Computed values

compound & space group & system & theory & remark & magnetic moment [Bohr magnetons per atom] \\
\hline
Hf$_2$Se$_6$V & P$\bar{3}$1m, No. 162 & - & r²SCAN & - & 0.13 \\
Co$_2$Fe$_3$IrRh$_2$ & Fmmm, No. 69 & - & r²SCAN & - & 1.77 \\
FePt$_3$Rh$_2$ & Cm, No. 8 & lattice fixed to that of FeCo$_2$Pt$_3$ & r²SCAN & doubtful & 0.42 \\
Co$_4$Ga$_5$Rh & P4/mmm, No. 123 & -1% strain applied along the [001] axis & HSE & - & 0.35 \\
Fe$_4$GaN$_2$Zn & P$\bar{6}$m2, No. 187 & - & GGA-PBEsol & doubtful: it relaxed to a cell whose proportions differ from the given one's by over 8% & 0.32 \\
ScCu3AlO6 & R3m & - & GGA-PBEsol & - & 0.23 \\
LaNiO$_4$ & P$\bar{1}$, No. 2 & - & MS-PBEl & - & 0.17 \\
Al$_5$Cr$_2$V$_2$ & Immm, No. 71 & - & LDA+SOC & - & 0.16 \\
FeMn & Cmme, No. 67 & - & revTPSS & - & 1.50 \\
Hf6ZrTiP2 & P4/mmm & - & HSE & - & 0.22 \\
Cu$_2$F$_6$Mg & P$\bar{3}$1m, No. 162 & - & GGA-PBEsol & - & 0.22 \\
Ge$_2$NpRh$_2$ & I4/mmm, No. 139 & +4.5% [001] uniaxial strain, lateral dimensions fixed & HSE & - & 0.85 \\
BiTl2FeO6 & R3 & - & r²SCAN & not the ground state & 0.50 \\
Mn2CuGe & P4/mmm & spins parallel & DFT-LDA & - & 1.22 \\
AuMo$_2$Se$_4$ & Fd$\bar{3}$m, No. 227 & lattice fixed to that of Cr$_2$AuSe$_4$ & DFT-LDA & - & 0.08 \\
Ba$_2$FeO$_6$Ru & Fm$\bar{3}$m, No. 225 & -1.5% strain applied along the [111] axis & r²SCAN & - & 0.80 \\